First-principles data

Compound & Case & Theory & Remark & Initial-state O 1s core-level binding energy shift relative to the O average in the defect-free film [eV] & Initial-state O 1s core-level binding energy shift relative to the same atom in the defect-free structure [eV] \\
\hline
amorphous InGaZnO4 & O atom (of a hydroxyl; neighbours Ga at 1.86 Å (which has 4 O), Ga at 1.91 Å (4 O); H at 1.046 Å; 1.05 Å from the defect) at an O vacancy holding two H (charge +2; as one H on metal and a hydroxyl; the missing O was bonded to 1 In, 1 Ga and 1 Zn; nearest metals Zn at 1.9 Å, Ga at 2.0 Å, In at 2.5 Å, Ga at 2.7 Å and Ga at 3.1 Å) & DFT (r2SCAN) & not checked against measurements; a learned potential made the glass; without the cell's charged background, about 0.2 eV higher per unit of positive charge; with the core hole its sign may differ & 1.31 & 1.03 \\